Calculated properties

La- and H-doped o-ZrO2 (Pca2₁), La on 6.25% of cation sites and H on 3.12% of anion sites, unstressed, one Zr30La2O62H2 special quasi-random structure, single-domain, long axis labelled 1, positive 3 along the polarization relative to the fluorite parent phase by r²SCAN+rVV10 (remark: not checked against measurements) → C11 344 GPa, C22 360 GPa, C33 350 GPa, C23 122 GPa, C13 104 GPa, C12 137 GPa
o-ZrO2 (Pca2₁, polar) with 1.56% of O sites vacant and uncompensated, (001) film, ε_biaxial = -2%, Zr32O63 per cell, monodomain, long axis ∥ x_1, P (vs. fluorite) along +x_3 by DFT (LDA) (remark: not checked against measurements) → C11 452 GPa, C22 389 GPa, C33 389 GPa, C23 147 GPa, C13 151 GPa, C12 212 GPa